K2MgC2O6 (R-3m) was studied in DFT (r2SCAN) (remark: doubtful), where its directionally averaged hole effective mass (harmonic mean) equals 1.778 m₀.